Calculated properties

Task: estimate the PBE result for the (100) surface of IrO2 (P42/mnm) (9.0 Å film).
Answer: work function 6.26 eV

Q: What does LDA give for a neutral V_Sb center (site 2 of 2) in Ge2BiSbTe5 (P1, No. 1) (36-atom cell)?
A: The computed gap between filled and empty levels is 0.000 eV.

Q: What does PBE give for V2CSi (R-3m)?
A: The density of states within about 0.4 eV of the Fermi level is 0.911 states/eV per atom.

Task: estimate the vdW-DF result for a neutral Mg interstitial in hcp Mg (P63/mmc) (36-atom cell, from the pure elements) (remark: doubtful: it includes the strain energy of another functional's geometry).
Answer: defect formation energy 2.63 eV

Q: What does HSE06 give for a freestanding sheet of SnPbS3 (remark: doubtful)?
A: The electron affinity is 6.61 eV.

Q: What does r2SCAN+rVV10 give for the (111) surface of NiAl3 (Pm-3m, No. 221) (13.3 Å film) (remark: doubtful: it includes the strain energy of another functional's geometry)?
A: The surface energy is 0.85 J/m².

Task: estimate the r2SCAN result for a B_C center (site 2 of 2) in Si2CGe (P3m1, No. 156) (12.5% B) (remark: doubtful).
Answer: density of states within about 0.4 eV of the Fermi level 0.095 states/eV per atom

Q: What does PBEsol give for an Au_Zn center in ordered Mg0.5Zn0.5GeO3 (R3, No. 146) (1 in 4)?
A: The lattice constant a is 4.996 Å, the lattice constant c is 13.99 Å, the mean distance from the doped site to its 3 nearest neighbours is 2.154 Å and the change in volume per atom is 2.222 %.

Q: What does r2SCAN give for a freestanding sheet of ordered W0.5Mo0.5O3 (Pm, No. 6) (1 layer) (remark: doubtful)?
A: The electron affinity is 7.61 eV.

Q: What does PBE give for NaLaZrTiO6 (P2/m)?
A: The volume is 12.9 Å³ per atom.

Q: What does MEAM (force field) give for Fe3Mn2 (C2/m, No. 12)?
A: The shear modulus (Hill average) is 43.93 GPa, the Young's modulus (Hill average) is 120.1 GPa, the Poisson's ratio (Hill average) is 0.367, the longitudinal speed of sound in a polycrystal is 5.220 km/s, the transverse speed of sound in a polycrystal is 2.396 km/s and the elastic Debye temperature is 350.7 K.

Task: estimate the PET-OMat-S (machine-learned potential) result for ordered In0.75Al0.125Ga0.125N (Cm, No. 8).
Answer: energy of formation 0.10 eV per atom

Q: What does LAK give for NiFe2Mn (P4mm, No. 99)?
A: The density of states within about 0.4 eV of the Fermi level is 0.572 states/eV per atom, the spin polarisation near the Fermi level is -56.17 % and the largest spin moment on one atom is 3.560 μB.

Q: What does PBEsol give for InAs (R-3m, No. 166) (under +0.8% of biaxial strain in the (111) plane)?
A: The lattice constant a is 4.030 Å and the lattice constant c is 9.686 Å.

Task: estimate the LAK result for a S_O center (site 9 of 9) in Na5H7Se4O18 (P-1, No. 2) (1 in 18).
Answer: computed widest gap near the Fermi level 3.458 eV and computed gap between filled and empty levels 3.458 eV

Task: estimate the r2SCAN result for PbSiO3 (Cm, No. 8) (remark: doubtful: it includes the strain energy of another functional's geometry).
Answer: energy of formation -2.01 eV per atom
Experimentally, PbSiO3 (phase not stated) has a formation enthalpy of -1150.5 kJ/mol, or -2.3848 eV/atom (298 K).